Computed values

compound	symmetry	case	method	remark	result
TiO2-II	Pbcn	substitutional Rh on the Ti site (Rh_Ti), 1 out of 8	DFT (LDA)	doubtful: it includes the strain energy of another functional's geometry	energy of substitution 7.6 eV
SbBO3	-	substitutional Zn on the Sb site (Zn_Sb) in a sheet, 1 out of 6	DFT (LDA)	doubtful: it includes the strain energy of another functional's geometry	energy of substitution 1.7 eV
cubic Cs3TeO4F	P-43m	substitutional As on the O site (As_O), 1 out of 16	TASK	-	total spin magnetic moment of the cell 0.999 Bohr magnetons; maximum site-projected spin moment 0.405 Bohr magnetons
hexagonal Ti4InSiC2(11-20)	P-6m2	7.7 Å thick	DFT-PBEsol	-	workfunction 3.4 eV
tetragonal Ag3In(100)	I4/mmm	8.3 Å thick	hybrid DFT (HSE06)	-	calculated energy gap 0.0 eV
In4TeS3	Fmm2	-	DFT-PBEsol	-	volume per atom 26 Å³ per atom
orthorhombic Ca2SnO4	Pbam	substitutional B on the Sn site (B_Sn), 1 out of 4	DFT (r2SCAN)	-	total spin magnetic moment of the cell 1 Bohr magnetons; maximum site-projected spin moment 0.500 Bohr magnetons
rhombohedral TiCrC(11-20)	R3m	5.9 Å thick	DFT (r2SCAN)	-	average distance from each atom to its closest neighbor 1.948 Å; height difference between the highest and lowest nuclei in the film 4.622 Å; min. internuclear distance 1.857 Å
rutile VO2	P42/mnm	-	PBEsol+DMFT	-	largest persistent d-electron local moment in the paramagnet 0.643 Bohr magnetons; largest instantaneous d-shell moment m_inst 1.572 Bohr magnetons; quasiparticle mass enhancement 2.030
BaY2Ag3	-	slab cut parallel to the (110) plane, roughly 8 angstroms thick, using the ordered phase's crystallographic axes, outermost barium atoms replaced by calcium	hybrid DFT (HSE06)	-	electronic density of states near the Fermi level (within about 0.2 eV) 0.725 states/eV per atom
monoclinic HfTi3Mo4C8	P2/m	neutral C-site vacancy (V_C) (site 1 of 3), simulation box of 32 atoms	DFT (r2SCAN)	-	electronic density of states near the Fermi level (within about 0.4 eV) 0.329 states/eV per atom
tetragonal NaBTiO4	I-4	-	DFT-PBEsol	-	compression modulus 60 GPa
tetragonal TaW6(001)	I4/mmm	11.1 Å thick	DFT (LDA)	-	workfunction 3.7 eV
GeS2O8	C2/m	-	r²SCAN+D3(BJ)	doubtful	unit-cell parameter b 6.845 Å
Sr5Cu3	Fmmm	neutral Cu vacancy (8-fold site), 32-atom cell	DFT-PBEsol	doubtful: it relaxed to a cell whose proportions differ from the given one's by over 8%	electronic density of states near the Fermi level (within about 0.4 eV) 0.738 states/eV per atom
triclinic Ta8Ag3Au	P1	-	hybrid DFT (HSE06)	-	calculated energy gap 0.0 eV
tetragonal ZrIr2In	P4/mmm	-	DFT (r2SCAN)	-	unit-cell edge length a 4.327 Å; length of lattice vector c 3.663 Å
monoclinic Cd3Ga2GeO8	Cm	neutral Cd-site vacancy (V_Cd) (site 3 of 3), 28-atom simulation cell, with respect to the elemental phases	DFT (r2SCAN)	-	energy of formation 5.6 eV
PtAg2Hg2Cu3	Pmmm	-	r²SCAN+SOC	-	electronic density of states near the Fermi level (within about 0.4 eV) 0.298 states/eV per atom
orthorhombic AgAlS2(010)	Pna2_1	11.8 Å thick	hybrid DFT (HSE06)	-	electron affinity χ 3.6 eV
monoclinic SnGe7Si4	Pm	neutral Ge-site vacancy (V_Ge) (site 2 of 7), simulation box of 24 atoms	hybrid DFT (HSE06)	-	calculated HOMO-LUMO gap 0.000 eV
tetragonal RuPdGa2(110)	P4/mmm	4.3 Å thick	HSEsol	-	workfunction 4.9 eV
rhombohedral MgSc4PdCu2(11-20)	R-3m	11.7 Å thick	optPBE-vdW	-	workfunction 3.8 eV
trigonal Sc3AgAl3Ge2	P31m	neutral Al-site vacancy (V_Al), 27-atom simulation cell, with respect to the elemental phases	DFT (r2SCAN)	-	energy of formation 0.8 eV